* the gas-phase dissociation BiI⁺ → Bi + I⁺: ωB97M-V//ωB97X-D3(BJ) (remark: not checked against measurements) 0 K dissociation energy 4.55 eV
* gas-phase dissociation SiMeF⁻ → SiF + CH3⁻: ωB97M-V//ωB97X-D3(BJ) (remark: not checked against measurements) 0 K dissociation energy 3.50 eV
* the gas-phase dissociation CoOBr⁺ (rearranged) → CoBr + O⁺: ωB97M-V//ωB97X-D3(BJ) (remark: not checked against measurements; unsure, as CCSD(T) disagrees) 0 K dissociation energy 7.62 eV
* reaction Mo(CO)3(NH3)⁺(g) → Mo(CO)2(NH3)⁺(g) + CO(g): ωB97M-V//ωB97X-D3(BJ) (remark: not checked against measurements; far from the other functionals; a ground state's spin is unsure) 0 K dissociation energy 1.54 eV
* gas-phase dissociation WEtCl5⁻ → WEtCl4 + Cl⁻: ωB97M-V//ωB97X-D3(BJ) (remark: not checked against measurements; far from the other functionals) 0 K dissociation energy 2.14 eV
* gas-phase dissociation AlMe2Br⁻ → AlMeBr⁻ + CH3: ωB97M-V//ωB97X-D3(BJ) (remark: not checked against measurements) 0 K dissociation energy 2.21 eV
* InH2(PH3)⁺ → H⁺ + InH(PH3) in the gas phase: ωB97M-V//ωB97X-D3(BJ) (remark: not checked against measurements) 0 K dissociation energy 9.23 eV
* the gas-phase dissociation SbHCl2⁻ → SbHCl + Cl⁻: ωB97M-V//ωB97X-D3(BJ) (remark: not checked against measurements) 0 K dissociation energy 1.52 eV
* the gas-phase dissociation MoO(OH)⁻ → MoO + OH⁻: ωB97M-V//ωB97X-D3(BJ) (remark: not checked against measurements) 0 K dissociation energy 4.32 eV
* the gas-phase dissociation RhCp(C2Me2)⁺ → RhCp + MeC≡CMe⁺, C2Me2: 2-butyne: ωB97M-V//ωB97X-D3(BJ) (remark: not checked against measurements) 0 K dissociation energy 4.60 eV
* gas-phase dissociation SiH(NsBu2)⁺ → SiH + NsBu2⁺ (rearranged): ωB97M-V//ωB97X-D3(BJ) (remark: not checked against measurements) 0 K dissociation energy 0.89 eV
* the gas-phase dissociation HfH2⁻ → HfH⁻ + H: ωB97M-V//ωB97X-D3(BJ) (remark: not checked against measurements) 0 K dissociation energy 3.21 eV
* loss of a neutral F atom from gaseous OF⁻ to give O⁻: ωB97M-V//ωB97X-D3(BJ) (remark: not checked against measurements) 0 K dissociation energy 3.01 eV
* gas-phase dissociation GaMe2(OSiMe3)⁻ → GaMe(OSiMe3) + CH3⁻: ωB97M-V//ωB97X-D3(BJ) (remark: not checked against measurements) 0 K dissociation energy 3.29 eV
* gas-phase dissociation GeCl3(StBu)⁺ → GeCl2(StBu)⁺ + Cl: ωB97M-V//ωB97X-D3(BJ) (remark: not checked against measurements) 0 K dissociation energy 2.03 eV
* the gas-phase dissociation AsH2(OiPr)⁺ → AsH2⁺ + OiPr: ωB97M-V//ωB97X-D3(BJ) (remark: not checked against measurements; the ion is at best metastable) 0 K dissociation energy 3.24 eV
* SnCl2I⁺ → I⁺ + SnCl2 in the gas phase: ωB97M-V//ωB97X-D3(BJ) (remark: not checked against measurements) 0 K dissociation energy 2.71 eV
* gas-phase dissociation Mn(MeCp)⁺ → Mn⁺ + MeCp: ωB97M-V//ωB97X-D3(BJ) (remark: not checked against measurements) 0 K dissociation energy 3.13 eV
* (CF3)2CHOH⁺ → H⁺ + (CF3)2COH in the gas phase, parent molecule: hexafluoroisopropanol: ωB97M-V//ωB97X-D3(BJ) (remark: not checked against measurements) 0 K dissociation energy 6.16 eV
* gas-phase dissociation Bi(OMe)⁻ → Bi⁻ + OCH3: ωB97M-V//ωB97X-D3(BJ) (remark: not checked against measurements) 0 K dissociation energy 2.36 eV
* gas-phase dissociation CH2=C=O⁻ → CO + CH2⁻, parent molecule: ketene: ωB97M-V//ωB97X-D3(BJ) (remark: not checked against measurements; the ion is at best metastable) 0 K dissociation energy 2.41 eV
* WO2Br⁺ → Br⁺ + WO2 in the gas phase: ωB97M-V//ωB97X-D3(BJ) (remark: not checked against measurements; spin-contaminated) 0 K dissociation energy 6.38 eV
* gas-phase dissociation Ru(MeCp)⁻ → Ru + MeCp⁻: ωB97M-V//ωB97X-D3(BJ) (remark: not checked against measurements; a ground state's spin is unsure; an atom's spin-orbit lowering may be too small) 0 K dissociation energy 2.02 eV
* gas-phase dissociation AlCl(NHtBu)⁺ (rearranged) → Al(NHtBu)⁺ + Cl: ωB97M-V//ωB97X-D3(BJ) (remark: not checked against measurements) 0 K dissociation energy 4.66 eV
* gas-phase dissociation SnH2(thf)⁻ (in loosely held pieces) → SnH(thf)⁻ (as loosely held pieces) + H, thf: tetrahydrofuran: ωB97M-V//ωB97X-D3(BJ) (remark: not checked against measurements) 0 K dissociation energy 2.67 eV
* reaction SO2F2⁺(g) → SOF2⁺(g) + O(g): ωB97M-V//ωB97X-D3(BJ) (remark: not checked against measurements) 0 K dissociation energy 3.40 eV
* loss of F⁻ from gaseous GeHFCl2⁻ to give GeHCl2: ωB97M-V//ωB97X-D3(BJ) (remark: not checked against measurements) 0 K dissociation energy 3.21 eV
* gas-phase dissociation InMe⁺ → In⁺ + CH3: ωB97M-V//ωB97X-D3(BJ) (remark: not checked against measurements) 0 K dissociation energy 0.58 eV
* gas-phase dissociation TaCl4(NMe2)⁺ → TaCl4 + NMe2⁺: ωB97M-V//ωB97X-D3(BJ) (remark: not checked against measurements; a ground state's spin is unsure; the ion is taken intact, though it has a lower isomer) 0 K dissociation energy 3.41 eV
* Mn(OH)2⁻ + O dissociation channel of isolated MnO(OH)2⁻: ωB97M-V//ωB97X-D3(BJ) (remark: not checked against measurements; unsure, as CCSD(T) disagrees) 0 K dissociation energy 4.38 eV
* reaction IrOI⁺(g) → IrI⁺(g) + O(g): ωB97M-V//ωB97X-D3(BJ) (remark: not checked against measurements; a ground state's spin is unsure; spin-contaminated) 0 K dissociation energy 3.89 eV
* loss of OH⁺ from gaseous GeO(OH)⁺ to leave neutral GeO: ωB97M-V//ωB97X-D3(BJ) (remark: not checked against measurements) 0 K dissociation energy 5.18 eV